{"compound": "AgGaSe2O8", "space_group": "C2/m", "system": "neutral Ga vacancy, 48-atom cell, from the pure elements", "method": "DFT (r2SCAN)", "formation energy [eV]": 8.00}
{"compound": "UBiTe", "space_group": "P4/nmm", "system": "(100) surface, 4.3 Å film", "method": "PBEsol+SOC", "magnetic moment [μB per atom]": 0.86}
{"compound": "Zr4CoNi", "space_group": "I422", "system": "(100)-oriented surface, slab thickness = 9.5 Å", "method": "DFT-PBEsol", "computed band gap [eV]": 0.00}
{"compound": "NbIrCu4", "space_group": "F-43m", "method": "hybrid DFT (HSE06)", "remark": "doubtful: the average over energy may be far from the value at the Fermi level itself, and can even change the other way", "density of states within about 0.4 eV of the Fermi level [states/eV per atom]": 0.145}
{"compound": "GaAlAsSb", "space_group": "Cm", "system": "Mg substituting for Ga (site 1 of 3), 1 in 9", "method": "DFT (r2SCAN)", "remark": "doubtful", "substitution energy [eV]": 0.01}
{"compound": "Zn5SSe2Te2", "space_group": "I-4m2", "system": "(100) surface, 8.2 Å film", "method": "r²SCAN+D4", "ionization energy [eV]": 5.42}
{"compound": "AuSnSb", "space_group": "P2_13", "system": "(001)-oriented surface, slab thickness = 13.3 Å", "method": "WC", "work function [eV]": 4.36}
{"compound": "Pd2Si", "space_group": "P31m", "system": "substitutional W on the Pd site (WPd) (4-fold site), 1 out of 18", "method": "DFT-PBEsol", "density of states within about 0.4 eV of the Fermi level [states/eV per atom]": 0.349}
{"compound": "BaHf2O5", "space_group": "C2/m", "method": "hybrid DFT (HSE06)", "computed widest gap near the Fermi level [eV]": 5.214, "computed gap between filled and empty levels [eV]": 5.214}
{"compound": "W4Se5Te3", "space_group": "P3m1", "method": "rev-vdW-DF2", "computed gap between filled and empty levels [eV]": 0.140}
{"compound": "La4O", "space_group": "Pm-3m", "method": "hybrid DFT (HSE06)", "bulk modulus [GPa]": 46}
{"compound": "LaSb5O12", "space_group": "R-3m", "system": "substitutional Sc on the La site (ScLa), 1 out of 4", "method": "DFT-PBEsol", "remark": "doubtful: the result may have an error that comes from the set-up or the analysis", "mean distance from the doped site to its 12 nearest neighbours [Å]": 2.694}
{"compound": "TiNb2CN2", "space_group": "I4/mmm", "system": "(110)-oriented surface, slab thickness = 8.7 Å", "method": "HISS", "density of states within about 0.2 eV of the Fermi level [states/eV per atom]": 0.302}
{"compound": "Pt7Ag4", "space_group": "C2/m", "system": "(001)-oriented surface, slab thickness = 20.1 Å", "method": "DFT (r2SCAN)", "mean distance to the nearest neighbour [Å]": 2.719, "distance between the film's outermost nuclei [Å]": 19.49, "shortest distance between two atoms [Å]": 2.649}
{"compound": "Ti3MoCo2Ge3", "space_group": "Amm2", "method": "SevenNet-0 (machine-learned potential)", "elastic Debye temperature [K]": 299.4}
{"compound": "RuBi2", "space_group": "Pnnm", "method": "WC", "volume [Å³ per atom]": 24.2}
{"compound": "In3AlN2P2", "space_group": "P3m1", "method": "DFT-PBEsol", "density of states within about 0.4 eV of the Fermi level [states/eV per atom]": 0.075}
{"compound": "Mg3ZnO4", "space_group": "Imm2", "method": "ωB97X", "computed widest gap near the Fermi level [eV]": 8.877, "computed gap between filled and empty levels [eV]": 8.877}
{"compound": "TiCu2Al", "space_group": "Fm-3m", "system": "substitutional Ru on the Ti site (RuTi), 1 out of 8", "method": "OFR2", "density of states within about 0.4 eV of the Fermi level [states/eV per atom]": 0.512}
{"compound": "CoPt", "system": "(001)-oriented slab, around 7 angstroms thick, outermost platinum swapped out for palladium", "method": "hybrid DFT (HSE06)", "computed band gap [eV]": 0.00}
{"compound": "Ge4Ga4Bi4SeS3", "space_group": "P3m1", "method": "rev-vdW-DF2", "density of states within about 0.4 eV of the Fermi level [states/eV per atom]": 0.094, "energy of mixing from GeGaBiSe and GeGaBiS in the P3m1 structure [meV/atom]": -0.734}
{"compound": "Ta2Ni3", "space_group": "P4/nmm", "method": "hybrid DFT (HSE06)", "computed band gap [eV]": 0.00}
{"compound": "Be25As2Te27", "space_group": "Imm2", "system": "middle one of the dopant pairs", "method": "DFT (r2SCAN)", "computed widest gap near the Fermi level [eV]": 1.010, "computed gap between filled and empty levels [eV]": 0.000}
{"compound": "MgO2", "space_group": "Pa-3", "system": "Co substituting for Mg, 1 in 16", "method": "PBEsol+U", "net spin moment of the cell [μB]": 3, "largest spin moment on one atom [μB]": 2.663}
{"compound": "Ta2RuN3", "space_group": "P-62m", "method": "PET-OMAD-S (machine-learned potential)", "formation energy [eV per atom]": -0.89}
{"compound": "ordered Hf0.6Ti0.4S2", "system": "substitutional Cl on the S site (ClS) (site 3 of 5) in a sheet, 1 out of 20", "method": "DFT (r2SCAN)", "remark": "doubtful", "net spin moment of the cell [μB]": 0.333, "largest spin moment on one atom [μB]": 0.205}
{"compound": "ZnAl5S8", "space_group": "F-43m", "system": "substitutional Se on the S site (SeS) (next to 3 Al and 1 Zn), 1 out of 32", "method": "r²SCAN+SOC", "remark": "doubtful", "density of states within about 0.4 eV of the Fermi level [states/eV per atom]": 0.153}
{"compound": "Cu2La2O2SSe", "space_group": "P4mm", "method": "DFT (r2SCAN)", "hole mass (harmonic mean over directions) [m_e]": 0.764}
{"compound": "Bi3SbS6", "space_group": "Cmc2_1", "system": "(110)-oriented surface, slab thickness = 8.5 Å", "method": "hybrid DFT (HSE06)", "computed smallest direct gap [eV]": 2.210}
{"compound": "Ba5Bi3", "space_group": "P63/mcm", "system": "La substituting for Ba (14-fold site), 1 in 20", "method": "AM05", "density of states within about 0.4 eV of the Fermi level [states/eV per atom]": 0.592}
{"compound": "In2Al4Te5Se", "space_group": "Cm", "method": "PET-OMAD-S+D3(BJ) (machine-learned potential)", "bulk modulus [GPa]": 30}
{"compound": "CsBr", "system": "(10-10)-oriented slab, around 13 angstroms thick, outermost cesium swapped out for rubidium", "method": "DFT (LDA)", "ionization energy [eV]": 5.14}